First-principles data

r2SCAN on r2SCAN+rVV10 geometries predicts that a surface O atom (bonded to 2 Hf, and to C of the adsorbate; 0.1 Å above the adsorbate-free surface's top heavy atom) beside intact adsorbed CoCp(CO)2 on bare m-HfO2(-111) surface (at a coverage of 0.76/nm²) has a net Bader charge of the oxygen atom in the ground state of -1.28 e and an atoms-in-molecules (AIM) charge on O with the core vacancy present and its charge counted of -0.77 e.

DFT-r2SCAN predicts that Si on Y's site next to Zr on Y's site in cubic Y2O3 (Ia-3) (charge 0, on the Y site with 6 O at 2.25 to 2.33 Å) has a Bader charge on a single O atom at 3.5 Å from the defect centre of -1.43 e, a Bader charge on a single O atom at 3.8 Å from the defect centre of -1.44 e, a Bader charge on a single Y atom at 4.0 Å from the defect centre of 2.21 e, a Bader charge on a single Y atom at 4.4 Å from the defect centre of 2.15 e, a Bader charge on a single O atom at 4.4 Å from the defect centre of -1.45 e and a Bader charge on a single Y atom at 4.5 Å from the defect centre of 2.16 e.

DFT-r2SCAN predicts that an oxygen–zirconium defect pair (O_i–Zr_La) in A-type La2O3 (charge +1, on the O site with 6 La at 2.73 Å, atom: O with 1 O at 1.47 Å, 1 Zr at 2.27 Å and 3 La at 2.50 to 3.11 Å, part of the defect) has a net Bader charge on O in the ground state of -0.76 e.

r2SCAN on r2SCAN+rVV10 geometries predicts that a surface O atom (bonded to 3 Ir, and to Ge of the adsorbate; 0.1 Å above the adsorbate-free surface's top heavy atom) beside intact adsorbed GeCl4 on Ir(111)-(2×2) with 0.25 ML of O in fcc sites (at a coverage of 0.98/nm²) (remark: at best metastable, as a reacted form is lower) has a net Bader charge of the oxygen atom in the ground state of -1.02 e and an atoms-in-molecules (AIM) charge on O with the core vacancy present and its charge counted of -0.73 e.